Simulation summary

Q: What does hybrid DFT (HSE06) give for In2NPt6 (#225)?
A: The DOS near EF (about ±0.2 eV) is 0.372 states/eV per atom.

Q: What does AM05 give for Al4Ga3Sr2Zn (#115)?
A: The DOS near EF (about ±0.2 eV) is 0.198 states/eV per atom.